Task: estimate the DFT-PBE result for Ca₂Cd₂N (space group P3̄m1).
Answer: V/N 23 Å³/atom